Task: estimate the PBEsol+DMFT result for Fe2Pt3 (No. 139).
Answer: largest long-lived d-shell local moment in the paramagnetic state 2.682 μ_B and maximum equal-time d-shell moment 2.883 μ_B

Q: What does PBEsol+DMFT give for Ti2GaGe3 (No. 38)?
A: The largest long-lived d-shell local moment in the paramagnetic state is 0.082 μ_B, the maximum equal-time d-shell moment is 1.639 μ_B and the quasiparticle mass enhancement is 1.127.